Computed values

Calculations on ordered YTe0.8Se0.2 (space group I4/mmm) with r2SCAN+rVV10 yield a field gradient Vzz (Se) of -7.92 ×10²¹ V/m² and a field gradient's asymmetry (Se) of 0.00.